the reaction SiCl* + H* → HCl* + Si* on Mo(321) | r²SCAN+rVV10//rev-vdW-DF2 (remark: not checked against measurements) | energy of reaction with all species adsorbed separately 1.48 eV
bond scission of adsorbed CH3CH(CH3)OH that gives CH3C(CH3)OH* and H* on iridium (111) | r²SCAN+rVV10//rev-vdW-DF2 (remark: not checked against measurements) | energy of reaction with all species adsorbed separately -0.30 eV
reaction RuO(cymene)* → RuO* + cymene* on Ru(0001), cymene: p-cymene | optB88-vdW//rev-vdW-DF2 (remark: this method puts whole depositions too far uphill) | energy of reaction with all species adsorbed separately -0.12 eV
a-SiO2 (4.1 OH/nm²), reaction O-[C5H13O2Si]* + MoO2Cl2 → O-MoOCl2(O[C5H13O2Si])* at a full inhibitor layer of trimethoxy(propyl)silane (bound by Si(nPr)(OMe)3 + H* → SiC5H13O2* + CH4O; 2.8 per nm²), less one molecule per cell,, A = 1.45 nm² per cell | optB88-vdW//r²SCAN+rVV10 (remark: not checked against measurements; one patch of a glass that a learned potential made; the slab has a lower form) | reaction energy to the adsorbed products, relative to the separated reactants -0.30 eV